Simulation summary

- Y2Cu4SnGe3 (P-4m2): r²SCAN per-atom electron population of the occupied Y(4d) states 2.1, centroid of the occupied Y 4d PDOS (E_F = 0) -2.63 eV, per-atom electron population of the occupied Cu(3d) states 9.7, centroid of the occupied Cu 3d PDOS (E_F = 0) -3.58 eV, per-atom electron population of the occupied Sn(5s) states 1.4, centroid of the occupied Sn 5s PDOS (E_F = 0) -7.96 eV
- CaPtPb (No. 62): r²SCAN per-atom electron population of the occupied Pt(5d) states 9.2, centroid of the occupied Pt 5d PDOS (E_F = 0) -3.01 eV, per-atom electron population of the occupied Pb(6s) states 1.7, centroid of the occupied Pb 6s PDOS (E_F = 0) -8.93 eV, per-atom electron population of the occupied Pb(6p) states 3.1, centroid of the occupied Pb 6p PDOS (E_F = 0) -2.81 eV
- Ca2TiMoO6 (P21/c): r2SCAN+U per-atom electron population of the occupied Ti(3d) states 1.9, occupied Ti 3d band centre relative to the VBM -4.54 eV, per-atom electron population of the occupied Mo(4d) states 3.8, occupied Mo 4d band centre relative to the VBM -4.01 eV, per-atom electron population of the occupied O(2p) states 5.1, occupied O 2p band centre relative to the VBM -3.68 eV
- C₁₄H₁₄Cl₂Sn (No. 15): r2SCAN+rVV10 per-atom electron population of the occupied Cl(3p) states 5.5, occupied Cl 3p band centre relative to the VBM -2.76 eV
- TiVP₂ (No. 164): r²SCAN per-atom electron population of the occupied Ti(3d) states 2.9, centroid of the occupied Ti 3d PDOS (E_F = 0) -2.50 eV, per-atom electron population of the occupied V(3d) states 3.9, centroid of the occupied V 3d PDOS (E_F = 0) -2.13 eV, per-atom electron population of the occupied P(3p) states 3.8, centroid of the occupied P 3p PDOS (E_F = 0) -3.69 eV
- Sc₁₂Co₅Zn (No. 71): r²SCAN per-atom electron population of the occupied Sc(3d) states 1.9, centroid of the occupied Sc 3d PDOS (E_F = 0) -1.39 eV, per-atom electron population of the occupied Co(3d) states 8.0, centroid of the occupied Co 3d PDOS (E_F = 0) -1.77 eV, per-atom electron population of the occupied Zn(3d) states 9.9, centroid of the occupied Zn 3d PDOS (E_F = 0) -6.84 eV
- ErMn₁₂ (No. 119): r²SCAN per-atom electron population of the occupied Er(5d) states 2.4, centroid of the occupied Er 5d PDOS (E_F = 0) -2.30 eV, per-atom electron population of the occupied Mn(3d) states 5.6, centroid of the occupied Mn 3d PDOS (E_F = 0) -3.38 eV
- CoPt3Te8 (C2/m): r2SCAN+rVV10 per-atom electron population of the occupied Te(5p) states 4.1, centroid of the occupied Te 5p PDOS (E_F = 0) -3.72 eV
- Sc2PTe2 (R-3m): r2SCAN+rVV10 per-atom electron population of the occupied Sc(3d) states 1.8, per-atom electron population of the occupied P(3p) states 4.1, centroid of the occupied P 3p PDOS (E_F = 0) -2.59 eV, per-atom electron population of the occupied Te(5s) states 1.8, centroid of the occupied Te 5s PDOS (E_F = 0) -10.34 eV, per-atom electron population of the occupied Te(5p) states 4.4
- Ru₃Ga₂Al (No. 65): r²SCAN per-atom electron population of the occupied Ru(4d) states 7.5, centroid of the occupied Ru 4d PDOS (E_F = 0) -2.11 eV, per-atom electron population of the occupied Ga(4s) states 0.9, centroid of the occupied Ga 4s PDOS (E_F = 0) -7.50 eV, per-atom electron population of the occupied Ga(4p) states 2.0, centroid of the occupied Ga 4p PDOS (E_F = 0) -3.92 eV
- K₂VSeS₂ (No. 2): r2SCAN+rVV10 per-atom electron population of the occupied S(3p) states 4.8, occupied S 3p band centre relative to the VBM -2.99 eV
- Ga₂Te₂S (No. 9): r2SCAN+rVV10 per-atom electron population of the occupied Ga(4s) states 1.1, occupied Ga 4s band centre relative to the VBM -7.01 eV, per-atom electron population of the occupied Ga(4p) states 1.8, per-atom electron population of the occupied Te(5s) states 1.7, occupied Te 5s band centre relative to the VBM -10.77 eV, per-atom electron population of the occupied Te(5p) states 4.2
- Ag₂PdO₂ (No. 12): r²SCAN per-atom electron population of the occupied Ag(4d) states 9.8, occupied Ag 4d band centre relative to the VBM -3.28 eV, per-atom electron population of the occupied Pd(4d) states 8.5, occupied Pd 4d band centre relative to the VBM -2.99 eV, per-atom electron population of the occupied O(2p) states 5.0, occupied O 2p band centre relative to the VBM -3.73 eV
- YAg3Zn8 (P3m1): r²SCAN per-atom electron population of the occupied Y(4d) states 2.9, centroid of the occupied Y 4d PDOS (E_F = 0) -2.55 eV, per-atom electron population of the occupied Ag(4d) states 9.9, centroid of the occupied Ag 4d PDOS (E_F = 0) -5.15 eV, per-atom electron population of the occupied Zn(3d) states 10, centroid of the occupied Zn 3d PDOS (E_F = 0) -7.96 eV
- MgIn₄ (No. 87): r²SCAN per-atom electron population of the occupied In(5s) states 1.3, centroid of the occupied In 5s PDOS (E_F = 0) -4.77 eV, per-atom electron population of the occupied In(5p) states 2.0, centroid of the occupied In 5p PDOS (E_F = 0) -3.49 eV
- ordered Hf₀.₅Zr₀.₅Nb₇ (No. 65): r²SCAN per-atom electron population of the occupied Hf(5d) states 2.9, centroid of the occupied Hf 5d PDOS (E_F = 0) -1.55 eV, per-atom electron population of the occupied Zr(4d) states 3.1, centroid of the occupied Zr 4d PDOS (E_F = 0) -1.53 eV, per-atom electron population of the occupied Nb(4d) states 4.2, centroid of the occupied Nb 4d PDOS (E_F = 0) -1.62 eV
- AgMgF3 (R-3c): r²SCAN per-atom electron population of the occupied Ag(4d) states 10, occupied Ag 4d band centre relative to the VBM -0.42 eV, per-atom electron population of the occupied F(2p) states 5.8, occupied F 2p band centre relative to the VBM -3.51 eV
- BaSrLaNbO₆ (No. 16): r²SCAN per-atom electron population of the occupied Ba(5p) states 5.9, occupied Ba 5p band centre relative to the VBM -10.81 eV, per-atom electron population of the occupied La(5d) states 1.3, occupied La 5d band centre relative to the VBM -2.16 eV, per-atom electron population of the occupied La(4f) states 0.3, occupied La 4f band centre relative to the VBM -1.10 eV
- Ti₃Ru₄Ge (No. 47): r²SCAN per-atom electron population of the occupied Ge(4p) states 2.8, centroid of the occupied Ge 4p PDOS (E_F = 0) -4.64 eV
- GdOsRhSi₂ (No. 119): r²SCAN per-atom electron population of the occupied Gd(5d) states 2.1, centroid of the occupied Gd 5d PDOS (E_F = 0) -3.00 eV, per-atom electron population of the occupied Gd(4f) states 7.1, centroid of the occupied Gd 4f PDOS (E_F = 0) -5.17 eV, per-atom electron population of the occupied Os(5d) states 7.2, centroid of the occupied Os 5d PDOS (E_F = 0) -2.84 eV
- Y₅RhZn₄ (No. 123): r²SCAN per-atom electron population of the occupied Y(4d) states 2.4, centroid of the occupied Y 4d PDOS (E_F = 0) -1.85 eV, per-atom electron population of the occupied Rh(4d) states 8.4, centroid of the occupied Rh 4d PDOS (E_F = 0) -2.34 eV, per-atom electron population of the occupied Zn(3d) states 9.9, centroid of the occupied Zn 3d PDOS (E_F = 0) -7.23 eV
- Pd₁₂Bi₃Sb (No. 123): r²SCAN per-atom electron population of the occupied Sb(5s) states 1.6, centroid of the occupied Sb 5s PDOS (E_F = 0) -10.17 eV, per-atom electron population of the occupied Sb(5p) states 3.1, centroid of the occupied Sb 5p PDOS (E_F = 0) -5.02 eV
- C₁₃H₁₃ClN₄O₇ (No. 2): r2SCAN+rVV10 per-atom electron population of the occupied N(2p) states 3.1, occupied N 2p band centre relative to the VBM -6.26 eV, per-atom electron population of the occupied Cl(3p) states 1.4, occupied Cl 3p band centre relative to the VBM -8.07 eV
- Ti₂PdPtGe₂ (No. 6): r²SCAN per-atom electron population of the occupied Ti(3d) states 2.8, occupied Ti 3d band centre relative to the VBM -1.84 eV, per-atom electron population of the occupied Pd(4d) states 9.1, occupied Pd 4d band centre relative to the VBM -4.19 eV, per-atom electron population of the occupied Pt(5d) states 8.8, occupied Pt 5d band centre relative to the VBM -4.30 eV
- CaMgAuGa (No. 12): r²SCAN per-atom electron population of the occupied Au(5d) states 9.7, centroid of the occupied Au 5d PDOS (E_F = 0) -5.08 eV, per-atom electron population of the occupied Ga(4s) states 1.5, centroid of the occupied Ga 4s PDOS (E_F = 0) -6.22 eV, per-atom electron population of the occupied Ga(4p) states 2.8, centroid of the occupied Ga 4p PDOS (E_F = 0) -2.65 eV
- Hf₄Co₇Ge₆ (No. 229): r²SCAN per-atom electron population of the occupied Ge(4p) states 3.1, centroid of the occupied Ge 4p PDOS (E_F = 0) -4.15 eV
- ordered Hf₀.₅Ti₀.₅P (No. 164): r²SCAN per-atom electron population of the occupied Hf(5d) states 3.1, per-atom electron population of the occupied Ti(3d) states 3.0, centroid of the occupied Ti 3d PDOS (E_F = 0) -2.70 eV, per-atom electron population of the occupied P(3p) states 3.8, centroid of the occupied P 3p PDOS (E_F = 0) -4.03 eV
- RbKSiTe₂S (No. 12): r2SCAN+rVV10 per-atom electron population of the occupied Rb(4p) states 6.0, occupied Rb 4p band centre relative to the VBM -10.82 eV, per-atom electron population of the occupied K(3p) states 6.0, occupied K 3p band centre relative to the VBM -13.64 eV, per-atom electron population of the occupied Si(3p) states 2.3, per-atom electron population of the occupied Te(5s) states 1.8
- YScIr₂ (No. 65): r²SCAN per-atom electron population of the occupied Y(4d) states 2.3, centroid of the occupied Y 4d PDOS (E_F = 0) -3.18 eV, per-atom electron population of the occupied Sc(3d) states 1.8, centroid of the occupied Sc 3d PDOS (E_F = 0) -2.74 eV, per-atom electron population of the occupied Ir(5d) states 8.1, centroid of the occupied Ir 5d PDOS (E_F = 0) -2.82 eV
- MgCr₂SnSe₆ (No. 146): r²SCAN per-atom electron population of the occupied Cr(3d) states 4.7, occupied Cr 3d band centre relative to the VBM -2.06 eV, per-atom electron population of the occupied Sn(5s) states 1.3, occupied Sn 5s band centre relative to the VBM -7.63 eV, per-atom electron population of the occupied Sn(5p) states 2.0, per-atom electron population of the occupied Se(4p) states 4.7
- YRhZnGe₂ (No. 119): r²SCAN per-atom electron population of the occupied Y(4d) states 2.2, centroid of the occupied Y 4d PDOS (E_F = 0) -2.54 eV, per-atom electron population of the occupied Rh(4d) states 8.5, centroid of the occupied Rh 4d PDOS (E_F = 0) -2.50 eV, per-atom electron population of the occupied Zn(3d) states 9.9, centroid of the occupied Zn 3d PDOS (E_F = 0) -7.72 eV
- ScMg₂Pd₃ (No. 65): r²SCAN per-atom electron population of the occupied Sc(3d) states 1.8, centroid of the occupied Sc 3d PDOS (E_F = 0) -2.58 eV, per-atom electron population of the occupied Pd(4d) states 9.5, centroid of the occupied Pd 4d PDOS (E_F = 0) -3.41 eV